Computed values

HSE06 at r²SCAN's lattice gives P on Hf's site in monoclinic HfO2 (P21/c) (charge -1, C1 symmetry, local vibrational mode: the only one) (remark: its lab check passed, but had no case like this; may lie within the host's longitudinal optical band) a harmonic wavenumber of 863 cm-1.